Computed values

According to r²SCAN, Na in an interstitial position in InAl$_{3}$P$_{4}$ (space group P$\bar{4}$3m) (ordered alloy) has a Q$_{Bader}$(Na), q = +1 of 0.78 e.
At the r²SCAN level, a substitutional Na impurity at the Pb site in PbZrO$_{3}$ (space group Pbam) (Wyckoff position 4h, coordinated by 8 O at 2.73 Å on average) (remark: this charge state isn't settled) shows a Q$_{Bader}$(Na), q = +1 of 0.90 e.
At the r²SCAN+rVV10 level, interstitial Na in GaAlSb2 (space group P-4m2) (an ordered alloy) shows a Q$_{Bader}$(Na), q = +1 of 0.80 e.